Simulation summary

* CO2 adsorbed on silicon (100)-(2×1) terminated with one H per dimer atom, molecularly adsorbed at 0.85 per nm²: ωB97M-V//r²SCAN+rVV10 (remark: not checked against measurements; at best metastable, as a reacted form is lower in r2SCAN+rVV10) E_ad (negative values indicate attraction to the surface) -0.20 eV
* regular Si-Si bond with added N near the interface of nitrided SiO2 on Si(001), 1.2 Å from interface 1 on the Si side: HISS (remark: one site in one model; not checked against measurements) energy of the passivation reaction with respect to free N2 molecules, for a Fermi level at the center of the Si bandgap (negative values exothermic) -0.27 eV, reaction energy ΔE of defect + NH3 → passivated defect + 3/2 H2 (Fermi level at Si midgap, negative when exothermic) 0.96 eV
* the hcp Ru(0001) / D022 Al3Nb(112) junction, listed from the bottom up, matched at 13:3 surface cells, strained by up to 2%, each crystal's close-packed rows turned from the last one's by 21°: LAK + Landauer transport (remark: the same calculation in r2SCAN missed its lab check on sharp joins of pure metals; an idealized interface; sensitive to the cell, as the crystal has few channels) specific resistance 9.25 fΩ m², mean electron reflectance for upward incidence from the lower Ru 96.1 %, mean electron reflection probability for incidence from the upper Al3Nb 26.4 %, Landauer G/A 0.06620 ×10¹⁵ S/m²
* amorphous Ga-Zn oxide (Ga:Zn = 1:1), Zn atom (neighbours O at 1.93, 2.01, 2.05 and 2.06 Å; H at 1.73 Å; nearest metal Zn at 2.97 Å; 1.73 Å from the defect) at interstitial H (charge 0; as H on metal; nearest metals Zn at 1.7 Å, Zn at 2.0 Å, Ga at 3.0 Å, Ga at 3.1 Å and Ga at 3.1 Å): LAK on r²SCAN geometries (remark: a learned potential made the glass; this form is never the stable one in HSE06) N_s↑ − N_s↓ in the atom's PAW sphere -0.001 electrons, p contribution to the atom's net spin in its projector augmented-wave (PAW) sphere 0.002 electrons, on-site d spin population (PAW sphere) 0.103 electrons
* beta-Ga2O3, Zn–C complex (Zn(Ga)–C(O)), charge +3, at a 4-fold site of Ga and a 3-fold site of O, C1 symmetry, local vibrational mode: the highest of 3, mainly a stretch of O-C: r²SCAN (remark: its lab check passed, but had no case like this) change in harmonic wavenumber when the defect's carbon-12 atom is replaced by carbon-13 -42.9 1/cm, ¹⁶O → ¹⁸O isotope shift of the harmonic frequency for an O atom 1.27 Å from the defect C atom -16.1 1/cm
* polar orthorhombic Pca2₁ Hf0.5Zr0.5O2 with Y on an Hf site paired with a vacant O site at the 180° domain wall on (010), wall propagation by O passage through the cation plane, tetragonal mode flipped with zero polar-layer shift (local Pbca stacking), (001)-layered cations, total defect charge +1, sites (0, 0, 0) and (0.25, -0.25, -0.25) of the nonpolar prototype cell, 3-fold O site, areal pair density 1/(53 Å²): r²SCAN+rVV10 (remark: not checked against measurements) pristine-wall migration barrier for the same area of wall 0.743 eV
* Mo((CH3)3CN)2(N(CH3)2)2 adsorbed on Mo/Si-terminated tetragonal MoSi2(110): r²SCAN+rVV10//rev-vdW-DF2 (remark: the same calculation in rev-vdW-DF2 missed its lab check) adsorption energy, with more negative values meaning stronger binding -3.31 eV, ΔE_f [Mo(s), CH4(g), NH3(g), H2(g) reference] 8.69 eV
* layered hexagonal (held flat) Al0.75Sc0.25N with B on 8.33% of the cation sites, clamped to the wurtzite phase's (0001) plane at 0% biaxial strain, one quasi-random Al32Sc12B4N48 cell: r²SCAN+rVV10 V per cation 20.28 Å3, ratio of lattice constants c/a 1.421, mean in-plane stress (tensile positive) -14.8 GPa
* gaseous Al(CH2Ph)Cl2, name: (benzyl)dichloroaluminium: r²SCAN-D4//ωB97X-D3(BJ) IP_ad 8.05 eV
* substitutional Cl at the O site in a-InGaZnO with In:Ga:Zn = 2:2:1, O site originally coordinated by two Ga at 1.82 and 1.86 Å and one Zn at 1.95 Å: HSE06 (relaxed in HSE06) (remark: a learned potential made the glass; not checked against measurements; one site in one model; includes a lasting rearrangement of the glass) transition level ε(1+/1−) measured down from the CBM -0.48 eV
* aqueous cleavage of the B-O bond of B(OH)2-OSi(OH)3 (a cluster model of borosilicate glass) by water (helped by H2PO4⁻), 3 additional explicit waters, etchant concentration 1 mol/L, associative mechanism, alternative to the lowest-energy path located: LC-ωPBE-D3(BJ)/SMD//B3LYP-D4 (remark: this method missed its lab check) ΔG‡(25 °C, largest rise from reactants or any earlier minimum) 30.3 kJ/mol
* InP (F-43m) with 6.25% of the P atoms replaced by S (1.2×10²¹ cm⁻³), neutral dopants in a periodic supercell, lattice constants fixed at the undoped r2SCAN+rVV10 values, without SOC: HSE06 on r²SCAN geometries (remark: this method missed its lab check; the sampled k-points may miss some valleys) E_F − E_V 2.384 eV, increase in the optical gap ΔE_g,opt 1.127 eV, electron optical effective mass 0.289 m₀, intraband plasma frequency 2.42 eV
* clean (10-10) face of InN, reaction Ge (adatom) + In (top layer) → Ge (top layer) + In (adatom) (an adatom's exchange into the top layer), in-plane supercell area 1.61 nm²: HSE06-D3(BJ)//r²SCAN+rVV10 (remark: not checked against measurements) ΔE‡ 0.78 eV, activation energy for the back reaction 1.82 eV
* polar orthorhombic HfO2 (space group Pca21), vacant O site, most stable geometry for each charge state: DD-r²SCAN (remark: not checked against measurements) relaxation volume in charge state 0 -2.0 Å3, dE_f/dε for biaxial strain in the (001) plane, tension positive, q = 0 11 meV/%, slope of defect formation energy vs. axial tensile strain, uniaxial stress in the [100] direction, q = 0 6 meV/%
* Al in place of one Si atom 4.4 Å below the Si-terminated tetragonal WSi2(112) surface: rev-vdW-DF2 height of Al relative to the top atomic plane of the clean surface -4.38 Å, off-site relaxation distance of aluminum 0.03 Å, Al–Si NN distance 2.62 Å, Al–W NN distance 2.64 Å, QTAIM charge of Al 1.78 e, maximal displacement magnitude among host atoms 0.26 Å
* reaction TiCpCl3* + H* → TiCl3* + CpH* on Si-terminated C54-TiSi2(111): rev-vdW-DF2 (remark: this method puts whole depositions too far uphill) reaction energy at infinite separation of the adsorbed species 0.29 eV
* OSiO(ads) on Al-terminated CuAl2(001), θ phase: optB88-vdW//rev-vdW-DF2 (remark: the same calculation in rev-vdW-DF2 missed its lab check; the surface itself rearranges) reaction energy to form it from the gases H2O, SiH4 and H2 -3.62 eV
* H-decorated O vacancy close to the interface of Al2O3 on Si(001), 0.2 Å into the amorphous Al2O3 from interface 1, the upper (001) face of Si against Al2O3: HSE06 (remark: one site in one model; not checked against measurements) binding energy (positive if bound) relative to interstitial H 6.4 Å into the amorphous Al2O3 (Fermi level at the VBM of Si) -0.26 eV, binding energy (positive if bound) relative to interstitial H 6.4 Å into the amorphous Al2O3 (Fermi level at mid-gap of Si) -0.26 eV
* elementary step *Al(CH3CH(CH2)CH3)2Br → *Al(CH3CH(CH2)CH3)2 + *Br over the Al-terminated Al3Ti (110) facet: harmonic transition-state theory on rev-vdW-DF2 (remark: this method missed its lab check on barriers) lg(k_fwd/s⁻¹) at 200 °C 11.9, lg(k_fwd/s⁻¹) at 300 °C 12.0, lg(k_fwd/s⁻¹) at 400 °C 12.1, log₁₀(k_−1/s⁻¹), reverse step, per site with θ = 1 for each reacting adsorbate, T = 300 °C 10.3, log10 of the reactive uptake coefficient per gas-surface collision at T = 300 °C 0.0
* hydroxylated m-ZrO2(-111) slab with 4.5 bridge-bonded OH per nm² of surface, F atom (in ClF; bonded to Cl) of reacted ClF3 (split into ClF (on O) and 2 × F (on Zr)), surface coverage 0.75 nm⁻²: r²SCAN on r²SCAN+rVV10 geometries (remark: other products may be lower) ground-state Bader charge of F -0.57 e, final-state Bader charge of F, including the core-hole charge 0.04 e, Bader electron gain ΔN of the adsorbate in response to core ionization (overestimates the transferred charge) 0.44
* amorphous In-Ga oxide (In:Ga = 1:1), O atom (bonded to 1 In and 2 Ga; 3.39 Å from the defect) at an O vacancy holding one H (charge -1; as H on metal; the missing O was bonded to 3 In; nearest metals In at 1.7 Å, In at 1.9 Å, In at 2.4 Å, Ga at 3.4 Å and In at 3.4 Å): r²SCAN (remark: such values missed their lab check; a learned potential made the glass; metals trap two of the electrons, and in HSE06 such forms are almost never as stable as charge +1) ¹⁷O C_Q 5.36 MHz, electric field gradient asymmetry parameter 0.35
* CH2CCH_ads on cobalt (0001): RPBE//rev-vdW-DF2 (remark: the same calculation in rev-vdW-DF2 missed its lab check) ΔE_f [CH4(g)/H2(g) reference] 3.97 eV
* elementary step BHN(C(CH3)(NCH3))(CH3)* → BH* + Me-amd* on the (111) surface of iridium, Me-amd: N,N'-dimethylacetamidinate: rev-vdW-DF2 (remark: this method missed its lab check) activation energy (E_a) relative to the adsorbed reactant state 0.55 eV
* initially bare bixbyite-type In2O3(111) after O → 2 F exchange at 6.8 O sites per nm², 1.78 nm² slab cell: r²SCAN+rVV10 (remark: a rebuilt layer, which a real surface needn't reach) mean net atomic charge (Bader) before modification, surface In that gains 3 added F neighbors 1.91 e, post-modification mean Bader charge of surface In bound to 3 added F 2.06 e, average backbond length to O before the modification for surface In bound to 3 of the added F (intact backbonds only) 2.196 Å, average backbond length to O after the modification for surface In bound to 3 of the added F (intact backbonds only) 2.168 Å
* substitutional F at the O site in a-InGaZnO with In:Ga:Zn = 1:4:1, O site, pre-defect bonds to Ga of 1.88/1.89/2.00 Å, E_F = E_C, vs. ½F2 and ½O2: HISS (remark: a learned potential made the glass; not checked against measurements; one site in one model; may include the glass's own relaxation; the ion has left its site, so it's more like an interstitial near a neutral vacancy; includes a lasting rearrangement of the glass) defect formation energy, q = -1 0.24 eV
* β-Si3N4 (space group P63/m), Al on Si's site next to a vacancy of N, charge +1, spin 1/2, on the N site with 3 Si at a mean 1.73 Å, about Cs symmetry, nucleus: Si with 4 N at 1.72 to 1.76 Å, 2.97 Å from the atom with the most spin, mean of 2 alike: PBEsol on HSE06 geometries (remark: this charge is never the stable one) Voronoi spin population of the atom 0.004 electrons
* neutral K atom interacting with a neutral Rb atom in vacuum, lowest-lying electronic state obtained: scalar-relativistic r²SCAN ε_HOMO(R = 0.25 Å) -3.95 eV, ε_HOMO(R = 0.3 Å) -3.69 eV, ε_HOMO(R = 0.35 Å) -3.45 eV, ε_HOMO(R = 0.4 Å) -2.95 eV, ε_HOMO(R = 0.45 Å) -5.48 eV, ε_HOMO(R = 0.5 Å) -5.19 eV
* amorphous InGaZnO4 cooled from the melt at 270 K/ps, Ga atom (neighbours O at 1.81, 1.87, 1.89 and 1.90 Å; nearest metal Ga at 2.97 Å; 2.11 Å from the defect) at an O vacancy (charge +2; the missing O was bonded to 2 In and 1 Ga; nearest metals Ga at 2.1 Å, In at 2.4 Å, In at 2.8 Å, Ga at 3.5 Å and In at 3.8 Å): r²SCAN (remark: not checked against measurements; a learned potential made the glass; includes a lasting rearrangement of the glass; without the cell's charged background, about 0.2 eV higher per unit of positive charge; with the core hole its sign may differ) Ga 1s binding energy shift without final-state effects, relative to the Ga average in the defect-free film 0.60 eV, initial-state Ga 1s core-level binding energy shift relative to the same atom in the defect-free structure 0.89 eV
* Ru in place of one Si atom 3.1 Å below the Ni-terminated δ-Ni2Si(100) surface, axes b < a < c: BEEF-vdW on rescaled rev-vdW-DF2 geometries (remark: the same calculation in rev-vdW-DF2 missed its lab check on pure metals; a whole plane shifted sideways, so it may depend on the slab's size; reference state: metastable, as a structure with a displaced host atom lies lower) segregation energy relative to the equivalent site 3.5 Å below the surface (negative if this site is favored) -0.20 eV
* hydrogenated amorphous SiCN with 21 atomic percent hydrogen (simulated as Si46N32C26H28), one H2O molecule, at rest in the deepest energy well of a single cell, centered 2.02 Å from the closest atom of the undisturbed matrix, with a closest H–H contact of 1.67 Å: r²SCAN+rVV10 (remark: the glass is a bond-switching model; bonds of the glass change; for the intact gas, which may also react with the glass) highest harmonic frequency of the guest (host atoms fixed) 3600 1/cm, 2nd highest harmonic vibrational wavenumber of the guest in the rigid glass 2550 1/cm, 3rd highest harmonic eigenfrequency of the guest with the glass immobilised 1560 1/cm, 4th highest harmonic normal-mode frequency of the gas species with the glass network fixed 910 1/cm, 5th highest harmonic normal-mode frequency of the gas species with the glass network fixed 790 1/cm, 6th highest harmonic normal-mode frequency of the gas species with the glass network fixed 520 1/cm
* an isolated pair of neutral Na and Pd atoms, lowest electronic state found, head-on collision, by centre-of-mass energy: scalar-relativistic ωB97M-V (remark: not checked against measurements) distance of closest approach at 1 eV 1.908 Å, distance of closest approach at 3 eV 1.729 Å, distance of closest approach at 10 eV 1.473 Å, distance of closest approach at 30 eV 1.231 Å, distance of closest approach at 100 eV 0.962 Å, distance of closest approach at 300 eV 0.721 Å
* a-Al2O3 with OH coverage of 7.2 nm⁻², C atom (bonded to H, 2 C and Co; one of 5 alike) of intact adsorbed CoCp(CO)2, surface coverage 0.90 nm⁻²: r²SCAN on r²SCAN+rVV10 geometries (remark: one small patch, and a learned potential made the glass; the surface is metastable, as it has a lower form) ground-state Bader charge of C -0.08 e, final-state Bader charge of C, including the core-hole charge -1.24 e, Bader electron gain ΔN of the adsorbate in response to core ionization (overestimates the transferred charge) 0.07, CLS_max − CLS_min for C 1s over like atoms (initial state) 0.31 eV